Computed values

Within DFT-r2SCAN, Cd dissolved in tetragonal WSi₂ (tungsten disilicide) in I4/mmm, tetragonal (element-rich limits at μi = μi(pure element) or where a vacancy formation energy reaches zero, other compounds neglected) (remark: this method missed its lab check; may not be converged with the cell's size; this route is in doubt) is found to have an equilibrium activation energy for diffusion by the Si vacancy mechanism, relative to its most stable site (W-rich limit) of 2.50 eV and an equilibrium activation energy Q for diffusion via Si vacancies in the Si-rich limit, measured from its lowest-energy site of 2.97 eV.

Within PBEsol on r²SCAN geometries, Au dissolved in orthorhombic IrSi (iridium monosilicide) in Pnma, orthorhombic (element-rich limits at μi = μi(pure element) or where a vacancy formation energy reaches zero, other compounds neglected) (remark: the same calculation in r2SCAN missed its lab check) is found to have an equilibrium activation energy for diffusion by the Si vacancy mechanism, relative to its most stable site (Ir-rich limit) of 3.64 eV and an equilibrium activation energy Q for diffusion via Si vacancies in the Si-rich limit, measured from its lowest-energy site of 8.01 eV.

Pt dissolved in cubic NiSi₂ (nickel disilicide) in Fm3̄m, cubic (element-rich limits at μi = μi(pure element) or where a vacancy formation energy reaches zero, other compounds neglected) was studied in RPBE on r²SCAN geometries (remark: the same calculation in r2SCAN missed its lab check; may not be converged with the cell's size; this route is in doubt), where its equilibrium activation energy for diffusion by the Si vacancy mechanism, relative to its most stable site (Ni-rich limit) equals 1.86 eV and its equilibrium activation energy Q for diffusion via Si vacancies in the Si-rich limit, measured from its lowest-energy site equals 2.44 eV.

Ga dissolved in orthorhombic ZrSi₂ (zirconium disilicide) in Cmcm, orthorhombic (element-rich limits at μi = μi(pure element) or where a vacancy formation energy reaches zero, other compounds neglected) was studied in optB86b-vdW on r²SCAN geometries (remark: the same calculation in r2SCAN missed its lab check), where its equilibrium activation energy for diffusion by the Si vacancy mechanism, relative to its most stable site (Zr-rich limit) equals 1.21 eV and its equilibrium activation energy Q for diffusion via Si vacancies in the Si-rich limit, measured from its lowest-energy site equals 2.21 eV.

Hf dissolved in cubic RuSi (ruthenium monosilicide) in Pm3̄m, cubic (element-rich limits at μi = μi(pure element) or where a vacancy formation energy reaches zero, other compounds neglected) was studied in RPBE on r²SCAN geometries (remark: the same calculation in r2SCAN missed its lab check), where its equilibrium activation energy for diffusion by the Si vacancy mechanism, relative to its most stable site (Ru-rich limit) equals 3.38 eV and its equilibrium activation energy Q for diffusion via Si vacancies in the Si-rich limit, measured from its lowest-energy site equals 3.85 eV.

Sb dissolved in tetragonal MoSi₂ (molybdenum disilicide) in I4/mmm, tetragonal (element-rich limits at μi = μi(pure element) or where a vacancy formation energy reaches zero, other compounds neglected) was studied in DFT-r2SCAN (remark: this method missed its lab check; may not be converged with the cell's size; this route is in doubt), where its equilibrium activation energy for diffusion by the Si vacancy mechanism, relative to its most stable site (Mo-rich limit) equals 1.65 eV and its equilibrium activation energy Q for diffusion via Si vacancies in the Si-rich limit, measured from its lowest-energy site equals 2.35 eV.

Rh dissolved in hexagonal NbSi₂ (niobium disilicide) in P6₂22, hexagonal (element-rich limits at μi = μi(pure element) or where a vacancy formation energy reaches zero, other compounds neglected) was studied in RPBE on r²SCAN geometries (remark: the same calculation in r2SCAN missed its lab check), where its equilibrium activation energy for diffusion by the Si vacancy mechanism, relative to its most stable site (Nb-rich limit) equals 1.96 eV and its equilibrium activation energy Q for diffusion via Si vacancies in the Si-rich limit, measured from its lowest-energy site equals 4.44 eV.